Computed values

| formula | case | theory | remark | result |
|---|---|---|---|---|
| Ga2O3 (amorphous) | O atom (bonded to 3 Ga; 3.96 Å from the defect) at interstitial H (charge -1; as H on metal; nearest metals Ga at 1.6 Å, Ga at 2.5 Å, Ga at 3.0 Å, Ga at 3.2 Å and Ga at 3.3 Å) | LAK on r2SCAN geometries | such values missed their lab check; a learned potential made the glass; usually not the lowest form at this charge; includes a lasting rearrangement of the glass | ¹⁷O quadrupole coupling constant (C_Q) 4.40 MHz |
| α-quartz SiO2(0001) with 9.7 F per nm², after replacing 1.4 O per nm² by 2 F each | reaction O(surface) + 2 HF(g) → 2 F(surface) + H2O(g), cell area 1.44 nm² | rev-vdW-DF2//r2SCAN+rVV10 | not checked against measurements | mean ΔE_rxn from zero up to this coverage -0.68 eV; mean energy of reaction for raising the coverage from 0.7 per nm² to this value -0.72 eV |
| gaseous Ga(acac) | name: (acetylacetonato)gallium | binary-encounter-Bethe (BEB) theory on G0W0 levels//ωB97X-D3(BJ) | this method missed its lab check | peak total electron-impact ionisation cross-section 18.9 Å² |
| reaction Al(acac)(CH3)2* → Al(acac)(CH3)* + CH3* on Al/Cu-terminated θ-CuAl2(101) | acac: acetylacetonate | harmonic transition-state theory on r2SCAN+rVV10//rev-vdW-DF2 | the same calculation in rev-vdW-DF2 missed its lab check on barriers | log10 of the forward rate constant in s⁻¹ at 200 °C 6.2; log10 of the forward rate constant in s⁻¹ at 300 °C 7.3; log10 of the forward rate constant in s⁻¹ at 400 °C 8.0; lg(k_rev/s⁻¹) at 300 °C, site-normalised, unit coverages 1.4; log10 of the reaction probability per incident gas molecule at 300 °C -1.5 |
| silicon | defect pair of substitutional Pt and substitutional Se, spin magnetic moments of 0 and 1 μB in charge states +2 and +1, respectively | HISS | this method missed its lab check | charge-state transition level (+1/+2) referenced to the VBM 0.40 eV; charge-state transition level (+1/+2) under the CBM 1.02 eV |
| V_Si near the Al2O3/4H-SiC(0001) interface | d = 0.8 Å into 4H-SiC at interface 1 (Si face (0001) facing Al2O3), bonds to 3 C + 1 O | TASK | one site in one model; the defect moves or rebonds away from this site; a broken-symmetry spin state; the same calculation in HSE06 missed its lab check | effective correlation energy U for defect charge q = +1 0.17 eV |
| gaseous Rh(PMe3) | name: (trimethylphosphine)rhodium | G0W0@ωB97X-D3(BJ)//ωB97X-D3(BJ) | not checked against measurements | ionization energy of occupied level 7, counted from the highest, degenerate levels grouped 10.5 eV; ionization energy of occupied level 8, counted from the highest, degenerate levels grouped 11.8 eV; ionization energy of occupied level 9, counted from the highest, degenerate levels grouped 13.6 eV; ionization energy of occupied level 10, counted from the highest, degenerate levels grouped 14.0 eV; ionization energy of occupied level 11, counted from the highest, degenerate levels grouped 14.8 eV; ionization energy of occupied level 12, counted from the highest, degenerate levels grouped 15.2 eV |
| initially bare InP(110), after adsorbing 12.2 I per nm² | 1.47 nm² cell | r2SCAN+rVV10 | a lower structure may exist; a rebuilt layer, which a real surface needn't reach | broken back-bond count per simulation cell 17 |